* bixbyite In2O3 [Ia-3], P on O's site, net spin 1 μB at charge +2 and 0 μB at charge +1: r²SCAN (remark: it has rearranged away from the named sites; one charge is never the lowest (negative U); the host also self-traps holes; such energies were too low in their lab check) vertical emission energy if radiative (hole capture at charge +1) 0.22 eV, vertical photoionization energy (hole release from charge +2) 1.66 eV
* monoclinic HfO2 [P21/c], interstitial F next to interstitial H, net spin 0 μB at charge 0 and 1 μB at charge -1: HISS (remark: one charge is never the lowest (negative U); the host also self-traps holes; such values missed their lab check) vertical emission energy if radiative (hole capture at charge -1) 5.25 eV
* beta-Si3N4 [P63/m, #176], Au_Si, net magnetization 2 μB (q = +1), 1 μB (q = 0): HISS (remark: the spin is unsure; such values missed their lab check) vertical emission energy if radiative (electron capture at charge +1) 5.25 eV, vertical photoionization energy (electron release from charge 0) 6.58 eV, vertical photoionization energy (hole release from charge +1) 1.38 eV
* baddeleyite (ZrO2), Si_Zr, μ_tot(q = +1) = 1 μB, μ_tot(q = 0) = 0 μB, q = 0 in a metastable atomic configuration: DD-r2SCAN (remark: it has rearranged away from the named sites; such values missed their lab check) vertical emission energy if radiative (electron capture at charge +1) 2.98 eV, vertical photoionization energy (electron release from charge 0) 5.90 eV
* beta-Ga2O3 [C2/m, #12], N_O, O site surrounded by 3 Ga atoms averaging 1.87 Å away, m_tot(q = +2) = 1 μB, m_tot(q = +1) = 0 μB, q = +2 not in its ground-state configuration: HSE06 (remark: one charge would lose its carrier to a band; such energies were too low in their lab check) vertical emission energy if radiative (electron capture at charge +2) 2.92 eV
* Si-I, Bi_Si–V_Si complex, net magnetization 2 μB (q = +1), 1 μB (q = 0): r²SCAN (remark: the spin is unsure; may be a broken-symmetry spin state; such energies were too low in their lab check) vertical emission energy if radiative (electron capture at charge +1) 0.71 eV, vertical photoionization energy (electron release from charge 0) 0.76 eV, vertical photoionization energy (hole release from charge +1) 0.07 eV
* sinoite (Si2N2O), Zn_Si, net magnetization 1 μB (q = -1), 0 μB (q = -2): r²SCAN (remark: such energies were too low in their lab check) vertical emission energy if radiative (electron capture at charge -1) 3.62 eV, vertical photoionization energy (electron release from charge -2) 4.66 eV, vertical emission energy if radiative (hole capture at charge -2) 0.97 eV, vertical photoionization energy (hole release from charge -1) 2.01 eV
* wurtzite GaN, V_Ga, net magnetization 1 μB (q = -2), 0 μB (q = -3): DD-r2SCAN (remark: such values missed their lab check) vertical emission energy if radiative (electron capture at charge -2) 0.51 eV, vertical photoionization energy (electron release from charge -3) 1.79 eV, vertical emission energy if radiative (hole capture at charge -3) 1.90 eV, vertical photoionization energy (hole release from charge -2) 3.18 eV
* 4H-SiC, As_Si–V_C complex, hh configuration (C at an h site, Si at an h site), magnetic moment 0 μB in charge state +1 and 1 μB in charge state 0: r²SCAN (remark: such energies were too low in their lab check) vertical emission energy if radiative (electron capture at charge +1) 0.42 eV, vertical photoionization energy (electron release from charge 0) 1.50 eV, vertical emission energy if radiative (hole capture at charge 0) 1.11 eV, vertical photoionization energy (hole release from charge +1) 2.18 eV
* zinc-blende Si0.5Ge0.5, Mn_Si, ordered compound, not a random alloy, M_tot(q = -1) = 4 μB, M_tot(q = -2) = 5 μB: DD-r2SCAN (remark: such values missed their lab check) vertical emission energy if radiative (electron capture at charge -1) 0.30 eV, vertical photoionization energy (electron release from charge -2) 0.46 eV, vertical emission energy if radiative (hole capture at charge -2) 0.64 eV, vertical photoionization energy (hole release from charge -1) 0.80 eV
* alpha-Al2O3, C_i, μ_tot(q = +1) = 1 μB, μ_tot(q = 0) = 0 μB, q = +1 in a metastable atomic configuration: HISS (remark: one charge is never the lowest (negative U); such values missed their lab check) vertical emission energy if radiative (electron capture at charge +1) 3.54 eV, vertical photoionization energy (electron release from charge 0) 6.72 eV, vertical emission energy if radiative (hole capture at charge 0) 2.73 eV, vertical photoionization energy (hole release from charge +1) 5.90 eV
* diamond-cubic Ge [Fd-3m], Ag on Ge's site, net spin 1 μB at charge 0 and 2 μB at charge -1: r²SCAN (remark: the spin is unsure; depends on the cell's size; such energies were too low in their lab check) vertical emission energy if radiative (electron capture at charge 0) 0.23 eV, vertical photoionization energy (electron release from charge -1) 0.29 eV, vertical emission energy if radiative (hole capture at charge -1) 0.16 eV, vertical photoionization energy (hole release from charge 0) 0.22 eV